Simulation summary

tetragonal Pd2BaP2 [#123] by r2SCAN (remark: without LO-TO splitting) -> top optical phonon 351 cm⁻¹
triclinic Ni9O10 [#2], absolute temperature 600 K by r2SCAN+U -> frequency below which heat is carried (50%) 84 cm-1, frequency below which heat is carried (90%) 194 cm-1
tetragonal Pd4CaSi2 [#136] by r2SCAN -> superconducting temperature at other mu star (0.10) 0.62 K, superconducting temperature at other mu star (0.16) 0.00 K
tetragonal ZnCdMg6O8 [#123], n-type carriers by HSE06 + spin-orbit coupling -> Seebeck coefficient at 600 K (doping 1e+18 per cm³) -443 μV/K, Seebeck coefficient at 600 K (doping 1e+19 per cm³) -250 μV/K, Seebeck coefficient at 600 K (doping 1e+20 per cm³) -90 μV/K
trigonal Sn2ZrO6 [#162], hole transport by r2SCAN + spin-orbit coupling -> Seebeck coefficient at 300 K (doping 1e+18 per cm³) 761 μV/K, Seebeck coefficient at 300 K (doping 1e+19 per cm³) 563 μV/K, Seebeck coefficient at 300 K (doping 1e+20 per cm³) 366 μV/K, Seebeck coefficient at 300 K (doping 1e+21 per cm³) 180 μV/K
orthorhombic ZnCd2S3 [#44], absolute temperature 300 K by r2SCAN -> lattice thermal conductivity 10 W/(m K), isotopically pure lattice thermal conductivity 11 W/(m K), lattice thermal conductivity in 100 nm grains 4.5 W/(m K), lattice thermal diffusivity 6.1 mm²/s, isochoric heat capacity 1.64 MJ/(m³ K), heat capacity weighted anharmonic linewidth percent of frequency 1.0
trigonal Fe4CaBaO8 [#162] by r2SCAN+U -> percent change of axes for 1 percent of volume (a) 0.26, percent change of axes for 1 percent of volume (c) 0.48
tetragonal GaAg2BSe4 [#82] by r2SCAN -> largest Pockels coefficient 4.37 pm/V, largest n3r 97.7 pm/V, largest n3r over the permittivity along the field 9.06 pm/V
Pd5TlP [P4/mmm] by r2SCAN -> resistivity at 300 K 14.0 μΩ cm
HfZr2Ni4Sb4 [I-42m] by r2SCAN (remark: without LO-TO splitting) -> top optical phonon 246 cm⁻¹
corundum-type Ta2Mg4O9 [#165], hole transport by HSE06 + spin-orbit coupling -> Seebeck coefficient at 300 K (doping 1e+18 per cm³) 644 μV/K, Seebeck coefficient at 300 K (doping 1e+19 per cm³) 447 μV/K, Seebeck coefficient at 300 K (doping 1e+20 per cm³) 266 μV/K, Seebeck coefficient at 300 K (doping 1e+21 per cm³) 133 μV/K
L10 GaMn by r2SCAN -> compliances at 0 K (S11 + S12) 6.04 1/TPa, compliances at 0 K (S13) -2.80 1/TPa, compliances at 0 K (S33) 9.60 1/TPa
orthorhombic Ag2TlAsS4 [#23] by r2SCAN (remark: without LO-TO splitting) -> top optical phonon 390 cm⁻¹
orthorhombic Ca2BiO6As [#36] by HSE06 -> electronic permittivity 3.39, refractive index 1.84, birefringence 0.129, reflectance below the gap 0.087, electronic polarisability 15.5 Å³ per formula unit
monoclinic InBiSe2 [#12], hole transport by r2SCAN + spin-orbit coupling (remark: The undoped crystal's own electrons and holes change the coefficient by 10 μV/K or more up to 10²⁰ per cm³ at 300 K, up to 10²⁰ at 600 K and up to 10²⁰ at 900 K, and the second set's often at heavier doping and lower temperature too. Those values hang on the overlap, and on giving electrons and holes the same relaxation time. r2SCAN can close a real gap. HSE06 gives these bands no gap) -> Seebeck coefficient at 900 K (doping 1e+18 per cm³) 24 μV/K, Seebeck coefficient at 900 K (doping 1e+19 per cm³) 25 μV/K, Seebeck coefficient at 900 K (doping 1e+20 per cm³) 38 μV/K, Seebeck coefficient at 900 K (doping 1e+21 per cm³) 20 μV/K
orthorhombic BWO [#41] by r2SCAN (remark: signs depend on the cell's orientation) -> second-harmonic coefficient (d33) -8.57 pm/V, second-harmonic coefficient (d31) -6.32 pm/V, second-harmonic coefficient (d32) -4.28 pm/V